We ran PBEsol on rescaled r2SCAN geometries on H trapped at a vacancy of Pt in PtAl2 in Fm-3m (H next to 2 Al, including the vacancy's formation, H taken from H2 gas, removed Pt referred to the pure element) (remark: not checked against measurements) and found that its solution energy (without zero-point energy) is 3.55 eV and its solution energy (with zero-point energy from r2SCAN) is 3.58 eV.
We ran r2SCAN on tungsten interstitial in amorphous W<sub>4</sub>N (relaxed from the largest voids, mean over sites) (remark: not checked against measurements; a learned potential made the glass) and found that its solution energy (against bulk W) is 1.75 eV.